DFT results

r2SCAN+U run on Cu2CoTeO6 (C2/c, monoclinic) finished: net magnetic moment = 0.10 μB/atom
r2SCAN meta-GGA run on Sc6Ru5Rh (Immm) finished: mean interband ε2 from 800 to 2500 nm = 9.6
r2SCAN+rVV10 run on NaPb2YBr8 (P2/m, monoclinic) finished: field gradient Vzz (Y) = -1.49 ×10²¹ V/m², field gradient's asymmetry (Y) = 0.20
r2SCAN meta-GGA run on CaHgF5 (C2/c, monoclinic) finished: mean electron effective mass = 8.60 m_e
r2SCAN meta-GGA run on WFe4Al3 (P4/mmm, tetragonal) finished: resistivity times mean free path along worst axis = 27.3 ×10⁻¹⁶ Ω m²
r2SCAN+rVV10 run on Na2UNp2Se6 (C2/m, monoclinic) finished: effective density of valence states at 300 K = 2.9e+19 per cm³, distance to the next valence band of its spin = 0.42 eV, distance to the valence top of the other spin = 1.73 eV
r2SCAN meta-GGA run on Ca8Al3 (P-1) finished: electrons per atom (filled shells, Al 3p) = 3.8, band centre from the Fermi level (filled shells, Al 3p) = -1.15 eV
r2SCAN meta-GGA run on Fe5Si (C2/m, monoclinic) finished: field gradient Vzz (Si) = 1.66 ×10²¹ V/m², field gradient's asymmetry (Si) = 0.40
HSE06 hybrid DFT run on Pu2ClF6 (Immm, orthorhombic) finished: calculated band gap = 0.28 eV
HSE06 hybrid DFT run on TlAgFe2Br8 (C2/m, monoclinic) finished: sizes of the largest moments within atomic spheres (Fe) = 3.91 μB, sizes of the largest moments within atomic spheres (Br) = 0.14 μB
r2SCAN meta-GGA run on CaRhPt (Imma) finished: volume = 18.1 Å³/atom
r2SCAN+U+rVV10 run on NiBrCl (Pmn21, orthorhombic) finished: formation energy = -0.85 eV/atom
r2SCAN+rVV10 run on GeSiCl (P-3m1, trigonal) finished: nearest neighbours (Si–Cl) = 2.06 Å, nearest neighbours (Ge–Si) = 2.39 Å
r2SCAN meta-GGA run on Co6Sn5B2 (P-62m, hexagonal) finished: elastic constant (C11) = 278 GPa, elastic constant (C12) = 94.0 GPa, elastic constant (C13) = 91.9 GPa, elastic constant (C33) = 320 GPa, elastic constant (C44) = 81.8 GPa
r2SCAN meta-GGA run on Sc3Rh (Pnma, orthorhombic) finished: colour CIELAB (L*) = 76, colour CIELAB (a*) = 1, colour CIELAB (b*) = 8, colour CIELAB (C*) = 8
r2SCAN+U+rVV10 shifted to the HSE06 gap run on Na3In3VCl8 (R-3m) finished: calculated onset above band gap = 0.63 eV, onset of direct absorption at 10 per μm = 3.79 eV, direct absorption at 589 nm = 0.00 per μm, efficiency of an ideal solar cell 0.5 μm thick by direct absorption = 5.9 %
r2SCAN meta-GGA run on Li3Y(BO3)2 (P21/c, monoclinic) finished: mean Bader charge (Li) = 0.90 e, mean Bader charge (Y) = 2.28 e, mean Bader charge (B) = 2.41 e, mean Bader charge (O) = -1.63 e
r2SCAN meta-GGA run on cubic CaTa2O6 finished: mean electron effective mass = 0.52 m_e
HSE06 hybrid DFT run on MnSeO4·5H2O (P-1) finished: calculated least direct gap = 4.06 eV
r2SCAN+U run on CrH2P3O10 (P21/c, monoclinic) finished: hole mass (along b) = 5.9 m_e, hole mass (at 14° from the normal to the bc plane) = 26 m_e
r2SCAN+rVV10 run on C2H7N3S (P21/c, monoclinic) finished: electron density of states mass = 4.4 m_e, effective density of conduction states at 300 K = 2.3e+20 per cm³, distance to the next conduction band = 0.04 eV, hole mass = 5.3 m_e, hole density of states mass = 6.6 m_e, effective density of valence states at 300 K = 4.2e+20 per cm³
r2SCAN meta-GGA run on Y3Au4Ge4 (Immm, orthorhombic) finished: density = 10.1 g/cm³
r2SCAN+rVV10 run on C3H10Cl2N2 (P21/c, monoclinic) finished: mean electron effective mass = 3.90 m_e
r2SCAN meta-GGA run on Y2RuAl3 (P63/mmc, hexagonal) finished: field gradient Vzz (Y) = 6.69 ×10²¹ V/m², field gradient's asymmetry (Y) = 0.00, field gradient Vzz (Ru) = 1.20 ×10²¹ V/m², field gradient's asymmetry (Ru) = 0.00, quadrupole coupling size (Ru) = 13.3 MHz, highest NQR line (Ru) = 3.99 MHz